Computed values

U2FeAl20 (I-42m) by r²SCAN → per-atom electron population of the occupied Al(3p) states 2.0, mean energy of the filled aluminum 3p states measured from the Fermi level -3.88 eV
Sr6Bi3O2 (I4/mmm) by r2SCAN+rVV10 → per-atom electron population of the occupied Bi(6s) states 1.8, mean energy of the filled bismuth 6s states measured from the Fermi level -9.51 eV, per-atom electron population of the occupied Bi(6p) states 4.8, mean energy of the filled bismuth 6p states measured from the Fermi level -0.82 eV, per-atom electron population of the occupied O(2p) states 5.4, mean energy of the filled oxygen 2p states measured from the Fermi level -2.49 eV
Ca5LaGa6 (Cmmm) by r²SCAN → per-atom electron population of the occupied La(5d) states 2.4, mean energy of the filled lanthanum 5d states measured from the Fermi level -2.17 eV, per-atom electron population of the occupied La(4f) states 0.2, mean energy of the filled lanthanum 4f states measured from the Fermi level -1.01 eV, per-atom electron population of the occupied Ga(4s) states 1.5, mean energy of the filled gallium 4s states measured from the Fermi level -5.87 eV
Ag3AuTe2 (Ibam) by r2SCAN+rVV10 → per-atom electron population of the occupied Te(5p) states 4.7, mean energy of the filled tellurium 5p states measured from the Fermi level -2.86 eV